First-principles data

With r2SCAN meta-GGA, we obtain for Zn4CdO2Te3 [R3m] a formation energy per atom of -0.7 eV/atom.

With PET-OMat-S (machine-learned potential), we obtain for BaAs2Bi [C2/m] a formation energy per atom of -0.5 eV/atom.

Calculations on SnMnCu2SSe3 [Cm] with r2SCAN meta-GGA yield a formation energy per atom of -0.5 eV/atom.

Calculations on ZrV2N [P4/nmm] with AM05 (remark: doubtful: it includes the strain energy of another functional's geometry) yield a formation energy per atom of -1.0 eV/atom.

With r2SCAN meta-GGA, we obtain for BiMgS2I [C2/m] a formation energy per atom of -1.0 eV/atom.

Calculations on Ta2MoRh [P4/mmm] with HSE06 hybrid DFT yield a formation energy per atom of -0.4 eV/atom.

With MS2, we obtain for InCu3 [Pm-3m] a formation energy per atom of 0.0 eV/atom.

Calculations on Cd5ZnS4Te2 [P1] with WC (remark: doubtful: it includes the strain energy of another functional's geometry) yield a formation energy per atom of -0.5 eV/atom.

Calculations on RbNaOsO4 [I-4] with GGA-PBEsol yield a formation energy per atom of -1.4 eV/atom.

Calculations on ordered LaZn0.5Cd1.5 [P-6m2] with GGA-PBEsol yield a formation energy per atom of -0.3 eV/atom.

With rSCAN, we obtain for HgPbCd2STe3 [Pm] a formation energy per atom of -0.4 eV/atom.

With PET-OMat-S+D3(BJ) (machine-learned potential), we obtain for Hf2ZrS2Se4 [P3m1] a formation energy per atom of -1.5 eV/atom.

Calculations on TaCu3S3Te [R3m] with rSCAN (remark: doubtful: it includes the strain energy of another functional's geometry) yield a formation energy per atom of -0.6 eV/atom.

With GGA-PBEsol, we obtain for AgMgS2O6 [C2/m] a formation energy per atom of -1.4 eV/atom.

With DFT-LDA, we obtain for BaNiLiGa [R3m] (remark: doubtful: it includes the strain energy of another functional's geometry) a formation energy per atom of -0.2 eV/atom.

With HSE06 hybrid DFT, we obtain for NiCu3Ru4P4 [P-43m] a formation energy per atom of -0.4 eV/atom.